Simulation summary

DFT (r2SCAN) run on HfIrCoIn (F-43m) finished: net magnetic moment μ = 0.3 μB/atom